{"compound": "CoPtGe₂Si₂", "space_group": "R3̄m, No. 166", "method": "MS-PBEl", "E_f [eV atom⁻¹]": -0.34}
{"compound": "AgGaSO₅", "space_group": "C2/c, No. 15", "method": "HSE06+BSE", "EB of the lowest-lying direct exciton [eV]": 0.686, "n(589 nm) with excitonic effects": 1.838}
{"compound": "ordered Ge₀.₂₅Si₀.₇₅", "space_group": "P4̄m2, No. 115", "system": "under 1 GPa", "method": "DFT-r2SCAN", "calculated lowest direct bandgap [eV]": 0.830}
{"compound": "La6N4SeS", "space_group": "C2/m", "method": "DFT-r2SCAN", "average bond length from S to its 6 closest atoms [angstrom]": 3.005, "average bond length from Se to its 6 closest atoms [angstrom]": 3.037}
{"compound": "La3Ge", "space_group": "Pm-3m", "method": "DFT-PBEsol", "remark": "doubtful", "Fermi velocity averaged over the Fermi surface [10⁵ m/s]": 3.487}
{"compound": "CaWSeO₃", "space_group": "P1, No. 1", "method": "PET-OMAD-S (machine-learned potential)", "θD from the mean sound velocity [K]": 255.1}
{"compound": "MoIrGe", "space_group": "Imma, No. 74", "method": "MACE-MPA-0 (machine-learned potential)", "remark": "without LO-TO splitting", "ω_max(Γ) [1/cm]": 207}
{"compound": "ordered Cd₀.₇₅Hg₀.₂₅S", "space_group": "P4̄3m, No. 215", "method": "DFT-HSE06", "calculated band-gap energy [eV]": 1.47}
{"compound": "Hf₂PdAu₃", "space_group": "P4mm, No. 99", "method": "DFT-PBEsol", "electronic density of states near the Fermi level (within about 0.4 eV) [states/eV per atom]": 0.317, "highest Gamma-point phonon wavenumber of the calculated cell [1/cm]": 167.6}
{"compound": "TiBiTe₂", "space_group": "P6̄m2, No. 187", "method": "PET-OMat-S (machine-learned potential)", "average volume per atom [Å³/atom]": 29.4}
{"compound": "ordered Zr₂Se₀.₅S₀.₅", "space_group": "P6̄m2, No. 187", "method": "HSE03", "remark": "doubtful: the average over energy may be far from the value at the Fermi level itself, and can even change the other way", "electronic density of states near the Fermi level (within about 0.2 eV) [states/eV per atom]": 0.436}
{"compound": "Ba₂SrNa", "space_group": "Cmmm, No. 65", "system": "in the Ba₂SrCa lattice", "method": "DFT-PBEsol", "electron-phonon resistivity at 300 K [micro-ohm cm]": 69.0}